| compound | space group | system | functional | result |
|---|---|---|---|---|
| SnGe2SiO8 | Cmmm | neutral O vacancy (next to 1 Ge, 1 Si and 1 Sn), 24-atom cell | r²SCAN | computed largest gap near E$_{F}$ 2.208 eV; computed gap between the highest occupied and lowest unoccupied levels 2.208 eV |
| Sb$_{4}$SeTe$_{5}$ | C2/m | 2D slab, layer number N = 1 | r²SCAN+D3(BJ) | E$_{form}$ -0.10 eV atom⁻¹ |